DFT results

r²SCAN+rVV10 run on Bi1 Co1 La4 Sb1 [Cmcm] finished: interband ε2 (3 eV) = 13, interband ε2 (5 eV) = 11
r2SCAN run on Mg1 Sc2 [P-3m1] finished: interband ε2 (0.5 eV) = 35, interband ε2 (0.75 eV) = 33, interband ε2 (1 eV) = 41, interband ε2 (1.25 eV) = 30, interband ε2 (1.5 eV) = 23, interband ε2 (2 eV) = 16
r2SCAN run on Au3 Cu12 Zn1 [P4/mmm] finished: interband ε2 (0.5 eV) = 74, interband ε2 (0.75 eV) = 21, interband ε2 (1 eV) = 8.9, interband ε2 (1.25 eV) = 4.3, interband ε2 (1.5 eV) = 2.5, interband ε2 (2 eV) = 6.7
r²SCAN+rVV10 run on Sr2GaBi5 [I4mm] finished: interband ε2 (3 eV) = 7.8, interband ε2 (5 eV) = 5.4
r2SCAN run on Nb2CoAu [P4/mmm] finished: interband ε2 (3 eV) = 16, interband ε2 (5 eV) = 9.7
r2SCAN run on Ba1 Si1 Zn1 [P63/mmc] finished: interband ε2 (0.5 eV) = 13, interband ε2 (0.75 eV) = 8.5, interband ε2 (1 eV) = 6.1, interband ε2 (1.25 eV) = 18, interband ε2 (1.5 eV) = 18, interband ε2 (2 eV) = 10
r²SCAN+rVV10 run on As1 Sn1 Y2 [Cmcm] finished: interband ε2 (0.5 eV) = 17, interband ε2 (0.75 eV) = 15, interband ε2 (1 eV) = 11, interband ε2 (1.25 eV) = 11, interband ε2 (1.5 eV) = 12, interband ε2 (2 eV) = 10
r2SCAN run on BaIn4Sn2 [Cmmm] finished: interband ε2 (3 eV) = 15, interband ε2 (5 eV) = 2.6